DFT results

In$_5$SbP$_2$S$_3$ (Pmm2) by DFT (PBEsol) → mixing enthalpy with respect to Pmm2 In$_5$Sb$_3$S$_3$ and Pmm2 In$_5$P$_3$S$_3$ 12.74 meV/atom